First-principles data

1. PbSnS₃ (R3m), In-for-Pb substitution, with 25% indium and +0.8% equibiaxial strain parallel to (0001) in the ordered crystal's frame: rev-vdW-DF2 a-axis length 3.858 angstrom, c-axis length 27.67 angstrom, ⟨d⟩ from the doped site to its 3 NNs 2.530 angstrom, lattice volume change on a per-atom basis -2.706 %
2. La₂CuAl₇ (P4mm), Fe-for-Cu substitution, 1-in-4 replacement: DFT (r2SCAN) a-axis length 4.316 angstrom, c-axis length 10.91 angstrom, ⟨d⟩ from the doped site to its 5 NNs 2.384 angstrom, lattice volume change on a per-atom basis -0.028 %
3. VMoC (Cm), under +1% of biaxial strain in the (11-20) plane: DFT-PBE a-axis length 5.217 angstrom, cell length b 2.965 angstrom, c-axis length 4.622 angstrom
4. AlBAs₂ (R3m), C-for-As substitution (next to 1 B), 1-in-14 replacement: DFT (LDA) a-axis length 3.581 angstrom, c-axis length 18.21 angstrom, avg. dopant–NN distance 1.569 angstrom, lattice volume change on a per-atom basis -4.963 %
5. TiNbRu2 (P4/mmm), Au substituting for Ru, 1 in 16: DFT-PBEsol a-axis length 4.394 angstrom, c-axis length 3.104 angstrom, lattice volume change on a per-atom basis 1.055 %
6. ordered Ga₀.₅Al₀.₅N (R3̄m): DFT-PBEsol a-axis length 2.924 angstrom, c-axis length 28.68 angstrom
7. TiMo₂SiC₄ (P3m1), Ta-for-Mo substitution (site 4 of 4), 25% Ta-doped: DFT (r2SCAN) a-axis length 3.215 angstrom, c-axis length 22.21 angstrom, ⟨d⟩ from the doped site to its 4 NNs 2.046 angstrom, lattice volume change on a per-atom basis 1.427 %
8. ZrPtSi (F4̄3m), Nb-for-Zr substitution, 1-in-8 replacement: DFT-PBE a-axis length 6.114 angstrom, ⟨d⟩ from the doped site to its 4 NNs 2.581 angstrom, lattice volume change on a per-atom basis -0.770 %
9. Ta6InPb (Pm-3): DFT-PBE a-axis length 5.348 angstrom
10. TaNbCN (P3m1), Se substituting for N, 11.1% Se: DFT (r2SCAN) a-axis length 3.032 angstrom, c-axis length 5.814 angstrom, ⟨d⟩ from the doped site to its 6 NNs 2.452 angstrom, lattice volume change on a per-atom basis 3.637 %
11. Rb₂O (R3̄m): DFT-PBE a-axis length 4.272 angstrom, c-axis length 19.77 angstrom, mass per unit volume 2.981 g/cm3, average distance from each atom to its closest neighbor 2.789 angstrom, shortest interatomic contact 2.789 angstrom; vs measured: Rb2O (Fm-3m): density 4 g/cm³
12. NbWSe4 (P-6m2), P substituting for Se (next to 3 W), 6.25% P: r²SCAN+rVV10 a-axis length 3.387 angstrom, c-axis length 12.87 angstrom, ⟨d⟩ from the doped site to its 3 NNs 2.409 angstrom, lattice volume change on a per-atom basis -0.566 %